First-principles data

Q: What does r²SCAN give for tetragonal Rb$_{2}$CdTiO$_{4}$ (No. 82)?
A: The mean atomic volume is 19 Å³/atom.

Task: estimate the r2SCAN+rVV10 with independent particles and HSE06's gap, where absorption reaches 1 per μm result for NaNbTe2 (R3m) (gap: HSE06, wavelength: 1064, thickness: 500) (remark: by direct transitions alone, 0.32 eV above the indirect gap).
Answer: photon energy at α = 1 × 10⁴ cm⁻¹ 1.19 eV

Q: What does r2SCAN+rVV10 give for orthorhombic Nd$_{2}$ThN$_{3}$ (No. 71)?
A: The mean atomic volume is 17 Å³/atom.

Q: What does r²SCAN give for Na2LiAuTe2 (Ibam)?
A: The magnetization M is 0.0 μB per atom.